Computed values

RPBE predicts that the (001) surface of MgCo8CdB8 (space group Pmmn) has an O adsorption energy (RPBE) of 0.63 eV.
r²SCAN+rVV10 gives BaB₂O₄ (space group Pbcn, #60) a calculated electronic band gap of 5.25 eV. In the lab, BaB2O4 (β, R3c) shows a band gap of 6.2 eV.
DFT (r2SCAN) gives BiAsO4 (space group C2/c) a mass per unit volume of 8.48 g/cm³, a decomposition energy (negative if stable) of 143 meV per atom and a cohesive energy (E_coh) of 4.04 eV/atom. Experiment gives BiAsO4 (monoclinic, P21/c) a density of 7.14 g/cm³ (298 K).
r²SCAN0 predicts that Cs₃BS₃ (space group R3̄c, #167) has a calculated direct band gap of 4.04 eV, a calculated electronic band gap Eg with SOC included of 4.03 eV, a mass per unit volume of 3.23 g/cm³ and a decomposition energy (negative if stable) of 38 meV per atom.
r²SCAN+U predicts that the (011) face of Mo₅GdO₈ (space group P2₁/c, #14) (remark: with the H2O split) has a H₂O adsorption energy at a metal or metalloid cation site of -2.12 eV and an adsorption energy difference (CO minus H₂O) at a metal or metalloid cation site of 1.10 eV.
RPBE gives MgCuGa2 (space group Cmcm) (slab: large) (remark: +3.53 eV on another face) a C adsorption energy (RPBE) of 2.97 eV.
r²SCAN+U gives a neutral O vacancy in TiCuLaBaO₆ (space group Pma2, #28) a total magnetic moment difference (cell with one vacancy minus perfect cell) of 0.18 μ_B.
DFT (PBEsol) gives GaCo₁₆Nb₁₆Ge₁₅ (space group P4̄2m, #111) a mass per unit volume of 8.28 g/cm³, a decomposition energy (negative if stable) of 11 meV per atom and an electronic density of states at the Fermi level N(EF) of 0.31 per eV per atom.